Computed values

Within r²SCAN+U, CuMg₁₄FeO₁₆ in No. 123 is found to have a density of electronic states at ε_F of 0.085 per eV per atom.